Simulation summary

| Crystal | Symmetry | Case | Functional | Calculated band-gap energy [eV] | measured |
|---|---|---|---|---|---|
| BaPb3Al2Nb2O12 | I4mm | - | HSE06@PBE | 2.6 | - |
| YAl3N4 | Pm-3m | - | HSE06 | 2.8 | - |
| Ga4Se3S | P3m1 | (0001)-plane biaxial strain: -4.5%, cell clamped out of plane | rev-vdW-DF2 | 1.3 | - |
| TaZrCN | P3m1 | +2.4% uniaxial strain parallel to [1-100] | PBEsol | 0.0 | - |
| GaAl2Sb3 | P3m1 | - | HSE06@PBE | 1.2 | - |
| ZrGeSiN4 | Pm | - | HSE06@PBE | 3.1 | - |
| YSc2InN4 | I-4m2 | - | HSEsol | 1.8 | - |
| SiPCl | Ima2 | - | HSE06 | 2.2 | - |
| CdTiO2Cl2 | Pmm2 | - | GW (G0W0 from PBE) | 4.2 | - |
| PbSbS2Br | C2/m | -1% uniaxial strain parallel to [100] | PBEsol | 1.1 | - |
| BaPO3 | P21/c | +1.5% uniaxial strain along [100] | PBEsol | 5.2 | - |
| LiCaCu4 | Cmmm | +1% (100) biaxial strain | PBE | 0.0 | - |
| β-Si3N4 | P63/m | +2% biaxial strain in the (0001) plane, other dimensions held | HSE06@PBE | 5.7 | unstrained Si3N4 (amorphous): band gap = 5.0 eV (stoichiometric) |
| HfTiSi2O8 | Pmmm | - | mBJ | 2.5 | - |
| CuTa2P3F3 | Cm | - | PBE+D3(BJ) | 0.0 | - |
| ZrSi2O6 | C222 | - | PBE | 5.1 | - |